Computed values

According to B3LYP-D4/C-PCM with 12 explicit outer waters, aqueous [Cu(CH3S)(H2O)2] (T-shaped, singlet, ligand bound by 1 thiol S; ligand, in any protonation state: methanethiolate) has a mean bond length from Cu to the ligand's thiol S of 2.201 Å, an average Cu–Ow bond distance of 2.132 Å, a number of solute–H···OH₂ hydrogen bonds to the outer waters of 4 and a number of HOH···solute hydrogen bonds from the outer waters of 4.